We ran PBEsol+SOC on the UOSe (100) surface in P4/nmm (5.7 Å thick film) (remark: doubtful) and found that its E_vac − EF is 4.09 eV.
We ran r2SCAN+SOC on the (10-10) surface of Sc2HfB6 in P6/mmm (14.1 Å film) and found that its E_vac − EF is 3.68 eV.
When a sheet of ReOF2 is calculated with r2SCAN, the E_vac − EF is 7.16 eV.
We ran HSE06 on the GaCoMo (110) surface in I4mm (13.7 Å thick film) (remark: doubtful) and found that its E_vac − EF is 4.40 eV.
We ran r2SCAN on the AuLa2 (001) surface in Pnma (4.7 Å thick film) and found that its E_vac − EF is 2.52 eV.
When a sheet of TaMoS3Se in Pmc21 (1 layer) is calculated with MS0 (remark: doubtful), the E_vac − EF is 6.07 eV.
We ran LDA on a (110) surface slab of ZnIr4Fe (roughly 8 angstroms thick) (remark: not the ground state) and found that its E_vac − EF is 5.19 eV.
When a (010) surface slab of Pd2Y7S2 (thickness ≈ 15 Å, indices referred to the ordered cell, Bi substituted for the outermost Y) is calculated with HSE06, the E_vac − EF is 4.46 eV.
We ran optPBE-vdW on the AlIr2Mg2 (100) surface in Immm (7.8 Å thick film) and found that its E_vac − EF is 4.43 eV.
We ran LDA+SOC on the In2FeS4 (101) surface in I-42m (4.9 Å thick film) and found that its E_vac − EF is 5.34 eV.
When the Rh3W (100) surface in Pmmn (6.5 Å thick film) is calculated with r2SCAN+SOC, the E_vac − EF is 5.14 eV.
When the Ti4N5 (100) surface in I4/m (6.6 Å thick film) is calculated with HSE06, the E_vac − EF is 2.93 eV.
When the (110) surface of La2PdGa in P4/mmm (5.1 Å film) is calculated with r2SCAN, the E_vac − EF is 2.57 eV.
When the CuPdIrTi (110) surface in F-43m (10.7 Å thick film) is calculated with HSE06, the E_vac − EF is 4.52 eV.
When the Au4Nb (110) surface in I4/m (13.5 Å thick film) is calculated with HSE06, the E_vac − EF is 5.13 eV.
When the Al5Rh4Ti (110) surface in P4/mmm (4.2 Å thick film) is calculated with HISS, the E_vac − EF is 4.59 eV.
We ran PBEsol on the Mo5W4 (110) surface in I4/mmm (20.0 Å thick film) and found that its E_vac − EF is 4.70 eV.
We ran PBEsol on the Rh8Ti (110) surface in I4/mmm (22.8 Å thick film) and found that its E_vac − EF is 4.98 eV.
When the (110) surface of NbAu in P4/mmm (8.0 Å film) is calculated with r2SCAN, the E_vac − EF is 4.33 eV.
When the SnAuSc (10-10) surface in P63mc (7.8 Å thick film) is calculated with r2SCAN+D3(BJ)-ATM, the E_vac − EF is 4.50 eV.
We ran LDA on the FeHf4Si (101) surface in P4/mcc (8.2 Å thick film) and found that its E_vac − EF is 3.64 eV.
When the (10-10) surface of LaPdSn in P-62m (13.1 Å film) is calculated with PBEsol, the E_vac − EF is 2.82 eV.
When a (001) surface slab of Ir4In2CaGe4 (thickness ≈ 13 Å, indices referred to the ordered cell, Pb substituted for the outermost Ge) is calculated with vdW-DF3-opt1, the E_vac − EF is 4.40 eV.
When the Pd3Mo (100) surface in I4/mmm (5.7 Å thick film) is calculated with r2SCAN, the E_vac − EF is 4.70 eV.
When the AlInPd2Ba (100) surface in P4/nmm (9.1 Å thick film) is calculated with LDA, the E_vac − EF is 3.55 eV.
When the MnP-type NiGe (010) surface (5.1 Å thick film) is calculated with vdW-DF-cx, the E_vac − EF is 4.36 eV.
We ran BEEF-vdW on a freestanding sheet of TiZr2Te6 and found that its E_vac − EF is 5.16 eV.
When a (100) surface slab of PtCo2Mo (about 7 Å thick, with nickel in place of the outermost cobalt) is calculated with LDA (remark: doubtful), the E_vac − EF is 4.97 eV.
We ran r2SCAN on the GaIn8Pt3 (111) surface in Pm-3m (3.7 Å thick film) and found that its E_vac − EF is 4.13 eV.
When the (010) surface of K2N2F in C2/m (5.7 Å film) is calculated with PBEsol, the E_vac − EF is 1.40 eV.
When the (101) surface of Ga2Sn2Bi in I4/mmm (3.8 Å film) is calculated with WC, the E_vac − EF is 4.13 eV.
When the CrV5 (10-10) surface in P63/mmc (4.3 Å thick film) is calculated with HSE06, the E_vac − EF is 4.11 eV.